DFT results

| compound | space group | case | theory | remark | density of states at the Fermi level [states/(eV atom)] |
|---|---|---|---|---|---|
| OsSi | Pm-3m, #221 | free-standing [110] nanowire (d = 0.48 nm), 6 atoms per repeat, as Os3Si3 | PBEsol + non-self-consistent spin-orbit coupling on rescaled r2SCAN geometries | partly reconstructed from the ideal cut | 0.964 |
| Al3Sc | Pm-3m | randomly placed Ta atoms on Sc sites, 12.0 per 100 lattice sites, or 48% of the Sc sites | r2SCAN on PBEsol geometries | - | 0.41 |
| NiAl | Pm-3m, #221 | Cu randomly substituted for Ni, 25.0 per 100 lattice sites, or 50% of the Ni sites | r2SCAN on PBEsol geometries | - | 0.21 |
| Ta2N | P-3m1, #164 | free-standing [0001] nanowire (d = 1.02 nm), 30 atoms per repeat, as Ta20N10 | PBEsol on rescaled r2SCAN geometries | functionals differ widely on its moments | 0.863 |